Computed values

p(2×2) asymmetric-dimer phase of clean Si$_{0.5}$Ge$_{0.5}$(100), Si atom (bonded to 3 C and N) of intact adsorbed SiMe3(NMe2), at a coverage of 0.82/nm² / r²SCAN ΔSCF on r²SCAN+rVV10 geometries (remark: not checked against measurements; one random arrangement of the alloy) / Si 2p3/2 binding energy shift with respect to Si bound to one N and 3 C in gaseous (dimethylamino)trimethylsilane: 0.75 eV / initial-state contribution to the Si 2p3/2 core-level shift relative to Si bonded to N and 3 C in gaseous SiMe3(NMe2): 2.25 eV / final-state relaxation contribution to the Si 2p3/2 core-level binding-energy shift vs. gaseous SiMe3(NMe2) (Si bonded to N and 3 C): -1.50 eV
H-covered Ru(0001) (θ = 1 ML, fcc sites), Si atom (in C8H22N2Si; bonded to H and 2 N, and to 2 Ru of the surface) of reacted SiH2(NHtBu)2 (turned into C8H23N2Si (with H from the slab, on Ru)), at a coverage of 0.63/nm² / r²SCAN ΔSCF on r²SCAN+rVV10 geometries (remark: not checked against measurements; other products may be lower) / core-level Si 2p3/2 binding-energy shift (relative to Si bonded to 2 H and 2 N in gaseous SiH2(NHtBu)2, after adding the adsorbate-free surface's work function): -0.01 eV / initial-state part of the Si 2p3/2 shift (relative to Si bonded to 2 H and 2 N in gaseous SiH2(NHtBu)2, after adding the adsorbate-free surface's work function): 2.84 eV / final-state (screening) part of the Si 2p3/2 shift (relative to Si bonded to 2 H and 2 N in gaseous SiH2(NHtBu)2, after adding the adsorbate-free surface's work function): -2.85 eV
β-Si3N4(0001) with 6.0 NH2 and 6.0 NH per nm², Si atom (in Cl4Si2; bonded to 3 Cl and Si) of the adsorbed product of the step N-Si(SiCl3)Cl2* + H → N-Si(SiCl3)Cl* + HCl (earlier: Si2Cl6 binds at N-H and loses Cl as HCl; SiCl3 = trichlorosilyl), coverage 0.67 per nm² / HSE06 ΔSCF on r²SCAN+rVV10 geometries (remark: not checked against measurements; the product may have lower forms) / BE(Si 2p3/2) − BE(Si 2p3/2, Si bonded to 3 Cl and Si in Si$_2$Cl$_6$ gas): -2.09 eV
hydroxylated anatase TiO$_2$(001) surface (4.7 terminal OH/nm²), Si atom (in Cl5Si2; bonded to 3 Cl and Si) of the adsorbed product of the step O-H* + Si2Cl6 → O-Si(SiCl3)Cl2* + HCl (SiCl3 = trichlorosilyl), at a coverage of 0.78/nm² / PBEsol ΔSCF on r²SCAN+rVV10 geometries (remark: not checked against measurements; the real surface's full reconstruction is left out; the product may have lower forms) / BE(Si 2p3/2) − BE(Si 2p3/2, Si bonded to 3 Cl and Si in Si$_2$Cl$_6$ gas): -1.14 eV